Simulation summary

Within DFT (LDA), Ag3Te(0001) surface [No. 194] (film thickness 9.5 Å) is found to have a calculated bandgap of 0.00 eV. Within hybrid DFT (HSE06), Zr4WZn3(110) surface [No. 123] (film thickness 11.8 Å) is found to have a density of electronic states g(E) within roughly 0.2 eV on either side of the Fermi level of 0.613 states/eV per atom. Within DFT (r2SCAN), BaFeS2O8 [No. 147] is found to have a cell parameter a of 5.060 Å and a unit cell dimension c of 7.434 Å. Within DFT (r2SCAN), MgHg6Te7 [No. 8] is found to have a cell parameter a of 8.045 Å, a lattice constant b of 4.645 Å and a unit cell dimension c of 26.56 Å. In(11-20) surface [No. 176] (film thickness 8.8 Å) was studied in PET-OMat-S (machine-learned potential), where its E_surf equals 0.25 J/m^2. In the lab, In (I4/mmm) shows a mean surface energy of 0.6 J/m². Pd2AuZn6(10-10) surface [No. 189] (film thickness 6.4 Å) was studied in DFT (PBEsol), where its E_surf equals 1.33 J/m^2. Within PET-MAD-S 1.6 (machine-learned potential), Bi substituting for P in PdWP2 [P63/mmc] (1 in 16) is found to have a substitution energy of 2.38 eV. FePd8 [No. 139] was studied in DFT (r2SCAN), where its V/N equals 14.7 A^3/atom. Bi substituting for Sc (site 2 of 2) in Sc3Hf2ZrN6 [C2/m] (1 in 12) was studied in DFT (r2SCAN), where its cell parameter a equals 5.567 Å, its lattice constant b equals 9.639 Å, its unit cell dimension c equals 5.586 Å, its avg. dopant–NN distance (6 neighbors) equals 2.392 Å and its relative change in volume per atom equals 1.985 %. Neutral V_Mo (site 2 of 4) in TaMo15 [No. 221] (supercell size: 32 atoms) was studied in DFT (PBEsol), where its density of electronic states g(E) within roughly 0.4 eV on either side of the Fermi level equals 0.616 states/eV per atom. Within DFT (r2SCAN), a neutral B interstitial in RhPd7 [Fm-3m] (32-atom cell) is found to have a maximum change in position of a host atom of 0.131 Å. Within hybrid DFT (HSE06), UPtGa [No. 189] (remark: doubtful: it includes the strain energy of another functional's geometry) is found to have a ΔHf of -1.09 eV atom⁻¹. Neutral V_Zr (14-fold site) in Zr6IrTe2 [No. 157] (supercell size: 27 atoms) was studied in DFT (r2SCAN), where its maximum change in position of a host atom equals 0.140 Å. Within PBEsol+SOC, Ta2MnFe(110) surface [No. 123] (film thickness 4.3 Å) (remark: doubtful) is found to have a work function Φ of 4.58 eV. Rh3Sn4(11-20) surface [No. 166] (film thickness 10.2 Å) was studied in hybrid DFT (HSE06), where its calculated bandgap equals 0.00 eV. The (110) surface of CoPTe [P21/c] (12.2 Å film) was studied in hybrid DFT (HSE06) (remark: doubtful: it includes the strain energy of another functional's geometry), where its E_surf equals 1.46 J/m^2.